1. tetragonal RuIrSi2 [P4/mmm]: PET-OMat-S (machine-learned potential) volume 13 Å³/atom